Formula; Symmetry; Functional; Bulk modulus K [GPa]; observed
monoclinic cesium copper hafnium telluride (CsCuHfTe3); P21/m, #11; r²SCAN+rVV10; 28; -
orthorhombic Ba3Ag4Bi4 intermetallic; Immm, #71; r2SCAN; 44; -
ZrP2O7; Pa-3; r2SCAN; 137; bulk modulus 39 GPa
monoclinic Ba3In4Bi4 intermetallic; C2/m, #12; r²SCAN+rVV10; 34; -
trigonal titanium tantalum gallium nitride (Ti3TaGa2N2); P3m1, #156; r2SCAN; 186; -
monoclinic Ga2TeSe2; Cc, #9; r²SCAN+rVV10; 38; -
hexagonal HfMn6Sn6 intermetallic; P6/mmm, #191; r2SCAN; 66; -
orthorhombic palladium telluride (Pd2Te); Pnma, #62; r²SCAN+rVV10; 120; -
Mn5Al6; Immm; r2SCAN; 101; -
orthorhombic Ba2Rh2Pb intermetallic; Immm, #71; r2SCAN; 52; -
orthorhombic zirconium boride (ZrB); Pnma, #62; r2SCAN; 177; -
monoclinic Ta2W5Mo5 intermetallic; C2/m, #12; r2SCAN; 282; -
Lu3CuO6; P-1; r²SCAN+U; 167; -
orthorhombic TiW15Rh48 intermetallic; Fmm2, #42; r2SCAN; 309; -
Rh3Al5; Cmmm; r2SCAN; 175; -
W3B2; P4/mbm; r2SCAN; 350; -
Sc2MoO6; P42/mnm; r2SCAN; 196; -
monoclinic yttrium scandium nitride (Y5ScN6); C2/m, #12; r2SCAN; 174; -
tetragonal calcium lanthanum silver fluoride (Ca2LaAgF8); I4/mmm, #139; r2SCAN; 83; -
hexagonal Mg2PtGa intermetallic; P63/mmc, #194; r²SCAN+rVV10; 100; -
rhombohedral cesium platinum telluride (CsPt2Te3); R-3m, #166; r²SCAN+rVV10; 27; -
monoclinic calcium copper germanide (Ca2CuGe2); C2/m, #12; r2SCAN; 61; -
trigonal Ti6O2N; P-31m, #162; r2SCAN; 204; -
tetragonal rubidium barium tantalum oxide (Rb2BaTa2O7); I4/mmm, #139; LDA; 114; -
orthorhombic magnesium vanadium oxide (MgV2O6); Pnma, #62; r2SCAN; 109; -
LiMgAg3; P21/m; r2SCAN; 67; -
monoclinic strontium scandium germanide (SrSc15Ge32); Cm, #8; r2SCAN; 81; -
TiMoN2; Pmmn; r2SCAN; 331; -
Ce3NpO8; R-3m; PBEsol; 197; -
MgMo2O4; Fd-3m; r²SCAN+U; 158; -
Al7HfTa16O48; Fmmm; r2SCAN; 255; -
cubic strontium niobium oxide (Sr6NbO8); Fm-3m, #225; r2SCAN; 94; -